formula & space group & measured & method & result \\
\hline
Zr4Ir4Sn3 & P-43m, #215 & - & r2SCAN & density 9.86 g/cm³; energy above competing phases 293 meV/atom; cohesive energy 6.11 eV/atom; states at Fermi level 1.32 per eV per atom \\
ScTeBr & Pmmn, #59 & - & r2SCAN+D4 & exfoliation energy 11.4 meV/Å²; depth of a free layer's highest filled level below the vacuum's 5.38 eV; net moment of a free layer 0 μB per nm²; theoretical excess of a free layer's least direct gap over its band gap 0.11 eV; theoretical excess of a free layer's band gap over the crystal's 0.07 eV \\
CaBe2P2 & P-3m1, #164 & - & HSE06 & theoretical least direct gap 2.16 eV; density 2.50 g/cm³ \\
U2O2Cl5 & Cmmm, #65 & - & r2SCAN+rVV10 & magnetisation 0.00 T; size of the spin polarisation at Fermi level 0.0 % \\
CdBeTe2 & Pna21 & - & r2SCAN & density 5.54 g/cm³; energy above competing phases 22 meV/atom; cohesive energy 2.85 eV/atom \\
LiCo(CO3)2 & R-3 & - & r2SCAN & bulk modulus 95 GPa \\
HfGeTe4 & Cmc2_1, #36 & density 7.35 g/cm³ (orthorhombic, 113 K, X-ray density) & r2SCAN+rVV10 & density 7.10 g/cm³; energy above competing phases -20 meV/atom; cohesive energy 3.99 eV/atom \\
CsMnCl4 & R-3, #148 & - & PBE+U & theoretical least direct gap 0.99 eV \\
Na5Al4F17 & Immm & - & r2SCAN & formation energy -3.50 eV/atom \\
manganese orthosilicate & P-42m, #111 & - & r2SCAN & theoretical band gap 2.20 eV \\
potassium permanganate & Pnma, #62 & - & HSE06 & theoretical least direct gap 3.35 eV \\
Li2PbO2 & Imm2, #44 & - & HSE06+D3 & volume 11.3 Å³/atom \\